1. Al3Ga2PtPd3 (R3m): r2SCAN formation energy -0.77 eV/atom
2. VAcO4 (Cmce): r2SCAN formation energy -3.30 eV/atom
3. Au6PtMg9 (Pm-3m): r2SCAN formation energy -0.58 eV/atom
4. CaGd2O3 (I4/mmm): r2SCAN formation energy -3.04 eV/atom
5. PtRe2W6C7 (P-3m1): r2SCAN formation energy -0.14 eV/atom
6. BiSnNb2S4 (P3m1): r2SCAN+rVV10 formation energy -0.91 eV/atom
7. Ca3GeSe2S2 (R-3m): r2SCAN+rVV10 formation energy -1.83 eV/atom
8. Cu2Sc2O5 (Pna21): r2SCAN+U formation energy -2.53 eV/atom
9. Li8PbCd4Sn3Te16 (P-4m2): r2SCAN+rVV10 formation energy -0.62 eV/atom
10. Rh3Si (Pnma), spin-restricted: r2SCAN formation energy -0.53 eV/atom
11. Zn6IrRu (Fm-3m): r2SCAN formation energy -0.18 eV/atom
12. ThAu2Al2 (P4/nmm): r2SCAN formation energy -0.77 eV/atom
13. TaGaPb2O6 (R3): r2SCAN formation energy -2.12 eV/atom
14. Ti20S21 (Pmm2): r2SCAN+rVV10 formation energy -1.66 eV/atom
15. OsPrSi (Pnma): r2SCAN formation energy -0.55 eV/atom
16. YBeSiO5H (P21/c): r2SCAN formation energy -3.01 eV/atom